When InAlBP3 [Cm] is calculated with PBEsol, the longitudinal sound speed in the polycrystalline material is 6.710 km/s, the transverse acoustic velocity vT in polycrystalline form is 3.820 km/s and the θD from the mean sound velocity is 478.9 K.
We ran PBEsol on SrCuGa2Sn [Imm2] and found that its longitudinal sound speed in the polycrystalline material is 3.837 km/s, its transverse acoustic velocity vT in polycrystalline form is 2.002 km/s and its θD from the mean sound velocity is 241.7 K.
We ran PBEsol on InCdBiBr5Cl [P1] and found that its longitudinal sound speed in the polycrystalline material is 2.228 km/s, its transverse acoustic velocity vT in polycrystalline form is 1.065 km/s and its θD from the mean sound velocity is 109.8 K.
When nickel ditelluride [Pa-3] is calculated with r2SCAN, the longitudinal sound speed in the polycrystalline material is 4.057 km/s, the transverse acoustic velocity vT in polycrystalline form is 2.158 km/s and the θD from the mean sound velocity is 256.9 K.
When K3TlBr4 [Pm-3m] is calculated with PBEsol, the longitudinal sound speed in the polycrystalline material is 2.699 km/s, the transverse acoustic velocity vT in polycrystalline form is 1.448 km/s and the θD from the mean sound velocity is 146.9 K.
When TaMo2CN2 [Cm] is calculated with PBEsol, the longitudinal sound speed in the polycrystalline material is 7.886 km/s, the transverse acoustic velocity vT in polycrystalline form is 4.671 km/s and the θD from the mean sound velocity is 709.2 K.
When B2SiGe3P2 [C2] is calculated with MACE-MPA-0 (machine-learned potential), the longitudinal sound speed in the polycrystalline material is 6.532 km/s, the transverse acoustic velocity vT in polycrystalline form is 3.400 km/s and the θD from the mean sound velocity is 446.6 K.
We ran PET-OMat-S (machine-learned potential) on HfZn7 [Fm-3m] and found that its longitudinal sound speed in the polycrystalline material is 3.610 km/s, its transverse acoustic velocity vT in polycrystalline form is 1.654 km/s and its θD from the mean sound velocity is 218.3 K.
We ran PBEsol on La2ScGe2 [Immm] and found that its longitudinal sound speed in the polycrystalline material is 4.473 km/s, its transverse acoustic velocity vT in polycrystalline form is 2.601 km/s and its θD from the mean sound velocity is 292.4 K.
We ran PBEsol on La2ZnIn3 [Cm] and found that its longitudinal sound speed in the polycrystalline material is 3.862 km/s, its transverse acoustic velocity vT in polycrystalline form is 2.263 km/s and its θD from the mean sound velocity is 252.6 K.
When Ti2TaAl [Fm-3m] is calculated with MACE-MPA-0 (machine-learned potential), the longitudinal sound speed in the polycrystalline material is 5.653 km/s, the transverse acoustic velocity vT in polycrystalline form is 2.977 km/s and the θD from the mean sound velocity is 392.4 K.
We ran PBEsol on Ba2LuAsO6 [Fm-3m] and found that its longitudinal sound speed in the polycrystalline material is 6.065 km/s, its transverse acoustic velocity vT in polycrystalline form is 3.522 km/s and its θD from the mean sound velocity is 490.6 K.
We ran PET-OMat-S (machine-learned potential) on LiTaIrAl [F-43m] and found that its longitudinal sound speed in the polycrystalline material is 5.169 km/s, its transverse acoustic velocity vT in polycrystalline form is 2.914 km/s and its θD from the mean sound velocity is 394.8 K.
When HgBe2ZnS2Se2 [Cmm2] is calculated with HISS, the longitudinal sound speed in the polycrystalline material is 4.892 km/s, the transverse acoustic velocity vT in polycrystalline form is 2.652 km/s and the θD from the mean sound velocity is 327.4 K.
When gadolinium orthogallate [R3c] is calculated with r2SCAN, the longitudinal sound speed in the polycrystalline material is 5.648 km/s, the transverse acoustic velocity vT in polycrystalline form is 3.129 km/s and the θD from the mean sound velocity is 463.9 K.
We ran LDA on Sr2Br3Cl [P-4m2] and found that its longitudinal sound speed in the polycrystalline material is 3.630 km/s, its transverse acoustic velocity vT in polycrystalline form is 1.726 km/s and its θD from the mean sound velocity is 186.3 K.